At the r²SCAN level, Cd substituting for Si at the 30° Shockley partial in Si in No. 227 (Burgers vector 1/6⟨112⟩, line along ⟨110⟩, glide plane (111), core structure: glide set, with its core atoms paired along the line, one defect per 15.4 Å of line) shows a dNN(Cd) at the dislocation core, q = 0 of 2.52 angstrom, a net atomic charge of Cd at the dislocation core from Löwdin population analysis, charge state 0 of 1.26 e, a distance r from the core center, most stable site, charge state 0 of 2.0 angstrom and an excess Voronoi volume of its most stable site in the clean dislocation core, for charge state 0 of 8.2 %.